Calculated properties

According to LDA, V₂Ga₃ [No. 12] has a N(E) within ~0.2 eV of E_F of 0.460 states/eV per atom.